First-principles data

Calculations on a surface Hf atom (bonded to 5 O and N, and to N of the adsorbate; 1.2 Å below the adsorbate-free surface's top heavy atom) beside intact adsorbed NH3 on aminated monoclinic HfO2(001) (bridging NH2: 3.8 nm⁻², bridging OH: 3.8 nm⁻²) (coverage 0.95 × 10¹⁴ cm⁻²) with HSE06 ΔSCF on r2SCAN+rVV10 geometries (remark: its lab check passed, but had no case like this; the surface is metastable, as it has a lower form; less sure for a transition metal in a compound) yield a core-level Hf 4f7/2 binding-energy shift (relative to the substrate's own line) of -0.19 eV.